Calculated properties

Be11C4N2 [P-4m2] / r²SCAN+rVV10 / energy of formation -0.5 eV/atom
Cs2YbCdF6 [Fm-3m] / r2SCAN / energy of formation -3.2 eV/atom
HgMnS2 [R3m] / r2SCAN / energy of formation -0.6 eV/atom
KLiSO4 [P63] / r2SCAN / energy of formation -2.1 eV/atom
K2V2HCl5 [Amm2, No. 38] / r²SCAN+rVV10 / energy of formation -1.7 eV/atom
AcRhGe3 [I4mm, No. 107] / r2SCAN / energy of formation -0.8 eV/atom
SbBrCl2 [Pnma] / r²SCAN+rVV10 / energy of formation -1.0 eV/atom
Si4As2S11 [Cm, No. 8] / r2SCAN / energy of formation -0.5 eV/atom
CaFeO3 [P21/c] / HSE06 / energy of formation -2.1 eV/atom
CaMgAl4 [P6_3mc, No. 186] / r2SCAN / energy of formation -0.2 eV/atom
IOF3 [P212121] / r²SCAN+rVV10 / energy of formation -1.3 eV/atom
NaCuMn3Se4 [Cm] / r2SCAN / energy of formation -0.9 eV/atom